[r²SCAN] Ba2TaO5 [Pnma]: electron occupation of the 5p subshell per barium atom = 5.9, occupied Ba 5p band center relative to the valence band maximum = -10.39 eV, electron occupation of the 5d subshell per tantalum atom = 2.5, occupied Ta 5d band center relative to the valence band maximum = -2.88 eV, electron occupation of the 2p subshell per oxygen atom = 5.0, occupied O 2p band center relative to the valence band maximum = -1.64 eV
[r2SCAN+rVV10] GeIn4PoSb2 [I-42m, tetragonal]: DOS at EF = 0.002 per eV per atom
[r2SCAN + SOC] TaMnCoAl [F-43m]: Eg (r2SCAN+SOC) = 0.42 eV
[HSE06] CaO6PuSr2 [P21/c, monoclinic]: computed smallest valence-to-conduction band separation at the same k-point = 2.69 eV